Crystal; Space group; System; Method; Result
Ca2Au2AsSb; P3m1; -; DFT (PBEsol); "lattice parameter a 4.519 Å; length of lattice vector c 7.721 Å; density 8.156 g cm⁻³; average distance from each atom to its closest neighbor 2.797 Å; separation of the closest pair of atoms 2.641 Å"
Bi4Ge3O12; I-43d; In substituting for Ge, 1 in 6; r2SCAN meta-GGA; "lattice parameter a 10.60 Å; average bond length at the dopant site (4 nearest neighbors) 2.035 Å; ΔV/V (per-atom volumes) 1.570 %"
ZnHgCdS3; P2_1; Hg-site Ag, substitution level 1/6; r2SCAN meta-GGA; "lattice parameter a 6.983 Å; unit cell dimension b 6.596 Å; length of lattice vector c 6.991 Å; average bond length at the dopant site (4 nearest neighbors) 2.525 Å; ΔV/V (per-atom volumes) -0.704 %"
Al5Ru6Ta; C2/m; Ru-site Ni (next to 7 Al, 6 Ru and 1 Ta), substitution level 1/18; r2SCAN meta-GGA; "lattice parameter a 4.262 Å; unit cell dimension b 12.72 Å; length of lattice vector c 6.029 Å; average bond length at the dopant site (14 nearest neighbors) 2.769 Å; ΔV/V (per-atom volumes) -0.496 %"
Al2Co3Mn; P4/mmm; Al-site Hg, substitution level 1/8; r2SCAN meta-GGA; "lattice parameter a 2.883 Å; length of lattice vector c 8.550 Å; average bond length at the dopant site (8 nearest neighbors) 2.567 Å; ΔV/V (per-atom volumes) 3.007 %"
NiMoTi4; P4/mmm; -; r2SCAN meta-GGA; "lattice parameter a 3.120 Å; length of lattice vector c 9.457 Å; density 6.243 g cm⁻³; average distance from each atom to its closest neighbor 2.660 Å; separation of the closest pair of atoms 2.636 Å"
Y2CN2O2; P63/mmc; Si substituting for C, 1 in 6; r2SCAN meta-GGA; "lattice parameter a 3.709 Å; length of lattice vector c 16.64 Å; average bond length at the dopant site (2 nearest neighbors) 1.572 Å; ΔV/V (per-atom volumes) 1.792 %"
AlCu3Nb2; P6_3/mmc; -; r2SCAN meta-GGA; "lattice parameter a 4.956 Å; length of lattice vector c 7.930 Å"
BiZnTi6; P-6m2; -; r2SCAN meta-GGA; "lattice parameter a 5.824 Å; length of lattice vector c 4.744 Å"
AlLuZnSeTe3; P1; -; HSE06 hybrid DFT; "lattice parameter a 5.949 Å; unit cell dimension b 5.983 Å; length of lattice vector c 7.660 Å; density 5.273 g cm⁻³; average distance from each atom to its closest neighbor 2.562 Å; average distance from Al to its 4 nearest neighbors 2.575 Å"
RhMnP; Pnma; -; DFT (PBEsol); "lattice parameter a 6.065 Å; unit cell dimension b 3.586 Å; length of lattice vector c 7.015 Å; density 8.222 g cm⁻³; average distance from each atom to its closest neighbor 2.312 Å; separation of the closest pair of atoms 2.254 Å"
PtPd6Au; P4/mmm; -; r2SCAN meta-GGA; "lattice parameter a 3.949 Å; length of lattice vector c 7.833 Å"